When a sheet of WSeTe (+1.2% biaxial strain in its plane) is calculated with Stillinger-Weber (force field) (remark: without LO-TO splitting), the ω_max(Γ) is 343 1/cm.